first intermediate in the aqueous cleavage of the Si-Si bond of SiH2(OH)-SiH2OH (a cluster model of silicon) by F⁻, 3 further explicit waters, etchant at 1 mol/L, associative path; at this point: adduct by B3LYP-D4/C-PCM → Si-Si bond distance (bond to the leaving group) 2.353 Å, new Si–F bond length 1.822 Å, angle between the newly bound group and the leaving group at the reaction center 83 degrees